Simulation summary

Task: estimate the HSEsol result for the Ti-Sn compound TiSn2 (No. 70) (cell parameters taken from MoSn2).
Answer: density of states within about 0.4 eV of the Fermi level 0.491 states/eV per atom

Task: estimate the SOGGA result for r-Al2Ti (under 15 GPa pressure).
Answer: density of states within about 0.4 eV of the Fermi level 0.405 states/eV per atom

Q: What does PBEsol give for LaCuSb (lanthanum copper antimonide) (No. 194)?
A: The density of states within about 0.4 eV of the Fermi level is 0.244 states/eV per atom, the shear modulus (Hill average) is 47.86 GPa, the Young's modulus (Hill average) is 119.0 GPa, the elastic constant C11 is 146.3 GPa, the elastic constant C12 is 45.75 GPa and the elastic constant C13 is 54.58 GPa.

Task: estimate the r2SCAN result for Mn23C6 (Fm-3m) (at 3 GPa) (remark: doubtful).
Answer: density of states within about 0.4 eV of the Fermi level 0.756 states/eV per atom, spin polarisation near the Fermi level 2.67 % and largest spin moment on one atom 3.417 μB

Q: What does PBEsol give for In6AgZnAu4Y4Ca2 (No. 44)?
A: The density of states within about 0.4 eV of the Fermi level is 0.376 states/eV per atom.

Q: What does r2SCAN give for the Co-Rh compound Co8Rh3 (No. 12)?
A: The density of states within about 0.4 eV of the Fermi level is 0.822 states/eV per atom, the spin polarisation near the Fermi level is -67.81 % and the largest spin moment on one atom is 2.011 μB.

Q: What does LDA give for Re2Ti2S7Te (No. 6) (cell parameters taken from W2Re2S7Te)?
A: The density of states within about 0.4 eV of the Fermi level is 0.374 states/eV per atom.

Q: What does vdW-DF-C09 give for the W-Ir-Ru compound W2Ir3Ru3 (No. 164) (cell parameters taken from Nb2Ir3Ru3)?
A: The density of states within about 0.4 eV of the Fermi level is 0.615 states/eV per atom.

Q: What does r2SCAN+SOC give for Hf6Co4Cu5Au (Amm2) (at 4 GPa)?
A: The density of states within about 0.4 eV of the Fermi level is 0.666 states/eV per atom.

Task: estimate the PBEsol result for the Pu-Fe compound PuFe2 (No. 194) (remark: doubtful: the cells may be in different spin or electronic states, so their differences needn't come from the stated change).
Answer: density of states within about 0.4 eV of the Fermi level 2.545 states/eV per atom

Q: What does rMS-RPBEl give for the Fe-Cr compound Fe7Cr6 (No. 166) ((0001)-plane biaxial strain: +2%) (remark: doubtful)?
A: The density of states within about 0.4 eV of the Fermi level is 1.010 states/eV per atom, the spin polarisation near the Fermi level is -11.50 % and the largest spin moment on one atom is 2.630 μB.

Q: What does TPSS give for Ti6C3N2 (C2/m) (-3% biaxial strain in the (010) plane)?
A: The density of states within about 0.4 eV of the Fermi level is 0.341 states/eV per atom.

Task: estimate the HSE06+D3(BJ) result for Zr3NbSe8 (zirconium niobium selenide) (No. 187).
Answer: density of states within about 0.4 eV of the Fermi level 0.236 states/eV per atom

Task: estimate the PBEsol result for R-phase TiNi (No. 147) ((0001)-plane biaxial strain: +2%).
Answer: density of states within about 0.4 eV of the Fermi level 1.243 states/eV per atom, energy relative to the unstrained cell 5.382 meV/atom and mean in-plane stress, positive in tension 3.400 GPa

Q: What does r2SCAN+SOC give for the Hf-Ru-Al compound Hf2RuAl3 (No. 194) (uniaxial strain ∥ [11-20]: +3.6%)?
A: The density of states within about 0.4 eV of the Fermi level is 0.678 states/eV per atom, the energy relative to the unstrained cell is 13.35 meV/atom and the uniaxial stress, positive in tension is 7.105 GPa.

Task: estimate the MS-B86bl result for InB5N3P3 (No. 8).
Answer: density of states within about 0.4 eV of the Fermi level 0.075 states/eV per atom

Q: What does PBEsol give for the Ti-Nb compound TiNb11 (No. 71) (under 8 GPa pressure)?
A: The density of states within about 0.4 eV of the Fermi level is 1.369 states/eV per atom.

Task: estimate the r2SCAN result for cubic scandium dodecaboride (under 4.5 GPa pressure).
Answer: density of states within about 0.4 eV of the Fermi level 0.076 states/eV per atom

Task: estimate the mBEEF result for Ti4WNbSi2C8 (No. 6).
Answer: density of states within about 0.4 eV of the Fermi level 0.297 states/eV per atom

Task: estimate the vdW-DF-cx+SOC result for the Mn-Pd-Pt compound Mn4Pd4Pt5 (No. 87).
Answer: density of states within about 0.4 eV of the Fermi level 0.900 states/eV per atom, largest spin moment on one atom 3.638 μB and largest orbital moment on one atom, in size 0.037 μB

Q: What does r2SCAN give for CsUTiTe5 (Pmma) (+2.4% biaxial strain in the (001) plane)?
A: The density of states within about 0.4 eV of the Fermi level is 0.523 states/eV per atom, the spin polarisation near the Fermi level is 45.39 %, the largest spin moment on one atom is 2.270 μB and the mean in-plane stress, positive in tension is 1.070 GPa.

Q: What does GAM give for the Sc-Ti-Rh-In compound Sc3Ti3Rh4In6 (No. 38) (cell parameters taken from Hf3Sc3Rh4In6)?
A: The density of states within about 0.4 eV of the Fermi level is 0.789 states/eV per atom.

Task: estimate the r2SCAN result for Ga6InN3As4 (No. 160).
Answer: density of states within about 0.4 eV of the Fermi level 0.066 states/eV per atom

Task: estimate the r2SCAN result for Bi2Sn3Sb6 (R3m) (at 0.5 GPa).
Answer: density of states within about 0.4 eV of the Fermi level 0.364 states/eV per atom